PET-OMAD-S (machine-learned potential) run on monoclinic Cs4CdZnGe2 (C2/m), (001) in-plane biaxial strain of -1.5% finished: total energy per atom referenced to zero strain = 1.496 meV per atom, mean biaxial stress (tension positive) = -0.432 GPa
DFT-r2SCAN run on orthorhombic Rb2SiSb2 (Ibam), +1% equibiaxial strain in (010), other strain components zero finished: total energy per atom referenced to zero strain = 1.162 meV per atom, mean biaxial stress (tension positive) = 0.462 GPa
PET-OMat-S (machine-learned potential) run on paramontroseite VO2, uniaxially strained by -1% along [001] (remark: doubtful: it relaxed to a cell whose proportions differ from the given one's by over 8%) finished: total energy per atom referenced to zero strain = 0.293 meV per atom, uniaxial stress (tension positive) = -0.796 GPa
BEEF-vdW run on orthorhombic HfTiGe2O8 (Imm2), +1.5% equibiaxial strain in (001), other strain components zero finished: total energy per atom referenced to zero strain = 5.305 meV per atom, mean biaxial stress (tension positive) = 5.475 GPa
DFT-r2SCAN run on tetragonal Pb3CdSe4 (P4/mmm), (100) in-plane biaxial strain of -2% finished: total energy per atom referenced to zero strain = 7.467 meV per atom, mean biaxial stress (tension positive) = -2.127 GPa
MACE-MPA-0 (machine-learned potential) run on G-phase MnAl12, (001) in-plane biaxial strain of -1.5% finished: total energy per atom referenced to zero strain = 3.161 meV per atom, mean biaxial stress (tension positive) = -2.239 GPa
PET-OMat-S (machine-learned potential) run on rhombohedral TaV2MoO6 (R3), (0001) in-plane biaxial strain of +1.6% (remark: doubtful: it relaxed to a cell whose proportions differ from the given one's by over 8%) finished: total energy per atom referenced to zero strain = 4.504 meV per atom, mean biaxial stress (tension positive) = 3.781 GPa
rigid-ion Morse (force field) run on Zn2SiO4-V, (100) in-plane biaxial strain of -2.4% finished: total energy per atom referenced to zero strain = 12.93 meV per atom, mean biaxial stress (tension positive) = -9.409 GPa
MACE-MPA-0 (machine-learned potential) run on rhombohedral Mn2PdNiSb2 (R3m), +2% equibiaxial strain in (0001), other strain components zero finished: total energy per atom referenced to zero strain = 9.668 meV per atom, mean biaxial stress (tension positive) = 3.934 GPa
DFT-r2SCAN run on cubic Au12Zn3Cu (Im-3m), (001) in-plane biaxial strain of -1.2% finished: total energy per atom referenced to zero strain = 1.538 meV per atom, mean biaxial stress (tension positive) = -0.820 GPa
rev-vdW-DF2 run on trigonal HfZr2Se6 (P-31c), (0001) in-plane biaxial strain of +2% finished: total energy per atom referenced to zero strain = 7.720 meV per atom, mean biaxial stress (tension positive) = 2.441 GPa
PET-OMat-S (machine-learned potential) run on orthorhombic LaYAl2O6 (Imm2), +1.6% strain along [100], no Poisson relaxation finished: total energy per atom referenced to zero strain = 2.887 meV per atom, uniaxial stress (tension positive) = 5.270 GPa
Stillinger-Weber (force field) run on trigonal Zn2Hg2SSe3 (P3m1), +2.4% equibiaxial strain in (0001), other strain components zero finished: total energy per atom referenced to zero strain = 13.21 meV per atom, mean biaxial stress (tension positive) = 3.464 GPa
DFT-r2SCAN run on Cd3Hg2Se2Te3 (Cm), +1.6% biaxial strain in the (001) plane, other dimensions held finished: total energy per atom referenced to zero strain = 4.642 meV per atom, mean biaxial stress (tension positive) = 1.501 GPa
PET-OMAD-S (machine-learned potential) run on W7Co6 (R-3m), +2.4% biaxial strain in the (10-10) plane finished: total energy per atom referenced to zero strain = 21.90 meV per atom, mean biaxial stress (tension positive) = 10.93 GPa
DFT-r2SCAN run on monoclinic Cs2HgSe2 (C2/m), (001) in-plane biaxial strain of -1.2% finished: total energy per atom referenced to zero strain = 1.305 meV per atom